Zr2GePS2 (space group P-4m2) / DFT (r2SCAN) / magnetic moment 0.00 μB/atom
TaNi₂Te₃ (space group P2₁/m) / DFT (PBEsol) / G 18 GPa / E 46 GPa
BaSi(BO₃)₂ (space group R3̄c) / DD-r²SCANH with spin-orbit coupling / theoretical energy band gap 8.65 eV
CaMgSnTe₃ (112̄0) surface (space group P3m1) / r²SCAN+rVV10 / surface energy σ 0.58 J m⁻²
K₄₀Cu₇SbO₁₆Se₈ (space group Fmm2) / HSEsol / theoretical energy band gap 1.63 eV
lithium strontium orthosilicate (space group I4̄2m) / hybrid DFT (HSE06) / mean atomic volume 11.1 Å³/atom
thallium gallium selenide (110) surface (space group I4/mcm) / r²SCAN+rVV10 (remark: may be polar) / surface energy σ 0.74 J m⁻²
CuZn3Zr4N8 (space group Cm) / DFT (r2SCAN) / ΔEf -1.00 eV/atom
BaSrNiWO₆ (space group F4̄3m) / hybrid DFT (HSE06) / ΔEf -2.50 eV/atom
SnGe2As4 (space group I-4) / r²SCAN+rVV10 / mean atomic volume 24.6 Å³/atom
AgSbO3 (space group Pnn2) / DFT (r2SCAN) / theoretical energy band gap 1.07 eV [experiment: AgSbO3 (phase not stated): band gap 2.4 eV]
monoclinic ZrO2 (space group P21/c), neutral Zr vacancy / DFT (r2SCAN) / net magnetic moment of the vacancy supercell relative to the pristine supercell 0.00 μ_B
V₃WC₃ (space group I4̄3m) / DFT (r2SCAN) / G 181 GPa / E 444 GPa
Ca₂BiI (space group R3̄m), carriers: holes / HSE06 without spin-orbit coupling, averaged at 300 K, over all directions / direction-averaged hole mass mh* from HSE06 without SOC 0.97 m0
Sc₁₉Ti₁₃N₃₂ (space group R32) / DFT (r2SCAN) / crystal density 4.77 g cm⁻³ / decomposition energy (negative if stable) 3 meV atom⁻¹ / cohesion energy 6.62 eV/atom / density of states at the Fermi energy 0.25 per eV per atom
ZnV₂O₄(OH)₂ (space group Pnma) / DFT (r2SCAN) / mean atomic volume 9.4 Å³/atom
Y2CdGa3Ge (space group P-3m1) / DFT (PBEsol) / bulk modulus B 74 GPa
CsInB₂N₂ (space group R3̄m) / r²SCAN+rVV10 / site magnetic moment (max.) 0.08 μ_B / magnetisation μ0M 0.01 T / Fermi-level spin polarization magnitude 14 % / energy change from FM to the most stable non-FM ordering 14 meV per magnetic atom
Ga7Se10 (space group C2) / r²SCAN+rVV10 / G 15 GPa / E 37 GPa
AgVMoTeO₈ (space group P2/c) / hybrid DFT (HSE06) / theoretical energy band gap 3.11 eV
CuNiVO₄ (010) surface (space group Cmcm), slab: large / the study of adsorption in HSE06+D4 (starting from r²SCAN+rVV10's structures) / E_ads of CO (HSE06+D4) -0.77 eV
Cu₆PtO₈ (space group P2/m) / DFT (r2SCAN) / mean atomic volume 12.2 Å³/atom
YPd₄Cu₆Au₂ (space group Immm) / DFT (r2SCAN) / crystal density 11.24 g cm⁻³ / decomposition energy (negative if stable) 16 meV atom⁻¹ / cohesion energy 4.22 eV/atom / density of states at the Fermi energy 0.38 per eV per atom
TlY₈Mn₇O₂₄ (space group P1̄) / r²SCAN+U / magnetic moment 0.70 μB/atom
KCa6O6(O2) (space group P21/m) / DFT (r2SCAN) / mean atomic volume 15.2 Å³/atom
CsFe₄Al₇O₁₇ (space group P6₃/mmc) / r²SCAN+U / crystal density 4.04 g cm⁻³ / decomposition energy (negative if stable) 14 meV atom⁻¹
ScHf₃N₄ (100) surface (space group Pm3̄m), slab: large / the study of adsorption in BEEF-vdW (on RPBE's structures) / BEEF-vdW ensemble spread of the H* binding energy 0.21 eV
CsPt₂Ge₂ (001) surface (space group Fmmm) / RPBE (remark: relaxed again to a b axis 6% longer than its try's) / adsorption energy of OH calculated with the RPBE functional -0.07 eV
ThNiAuGaAl (space group P4/nmm), (112) surface / DFT (r2SCAN) (remark: on (112), nearest to Ni and Th) / energy barrier for NH₃ dissociation from the molecularly adsorbed state (r²SCAN) 0.87 eV / ETS(NH₃ dissociation, r²SCAN) -0.27 eV / energy of dissociatively adsorbed NH₃ with adjacent fragments, using the r²SCAN functional -0.99 eV
Nb₃VO₁₀ (space group C2/m) / DFT (r2SCAN) / ΔEf -2.72 eV/atom
Bi₆RhThO₈(NO₃)₈ (space group Cm) / r²SCAN+rVV10 / crystal density 6.00 g cm⁻³ / decomposition energy (negative if stable) 103 meV atom⁻¹ / cohesion energy 4.14 eV/atom
TaMoS₄ (space group Pbcm) / DFT (r2SCAN) / decomposition energy (negative if stable) 13 meV atom⁻¹